{"formula": "Hf5Sb3(11-22) surface", "sg": "P63/mcm, hexagonal", "xc": "r²SCAN", "surface formation energy [J m⁻²]": 1.1}
{"formula": "Zr3Pt4As4", "sg": "P-43m", "case": "(111) surface", "xc": "r²SCAN", "remark": "may be polar", "surface formation energy [J m⁻²]": 1.4}
{"formula": "K3Gd3O5NH(312) surface", "sg": "Cmc21, orthorhombic", "xc": "r²SCAN", "surface formation energy [J m⁻²]": 0.8}
{"formula": "CaPaSb2(10-17) surface", "sg": "R-3m, rhombohedral", "xc": "r²SCAN", "surface formation energy [J m⁻²]": 0.8}
{"formula": "ScHf5N3(40-1) surface", "sg": "C2/m, monoclinic", "xc": "r²SCAN", "surface formation energy [J m⁻²]": 2.1}
{"formula": "NiPt3Sn4(10-13) surface", "sg": "P-3m1, trigonal", "case": "treated as non-magnetic", "xc": "PBEsol", "surface formation energy [J m⁻²]": 1.2}
{"formula": "Ag8CdAl6TcF32(221) surface", "sg": "P-1, triclinic", "xc": "r²SCAN", "surface formation energy [J m⁻²]": 0.4}
{"formula": "Sr12GdBi11Cu12S36(11-1) surface", "sg": "Pm, monoclinic", "xc": "r²SCAN", "remark": "perhaps lowered by a distortion", "surface formation energy [J m⁻²]": 0.5}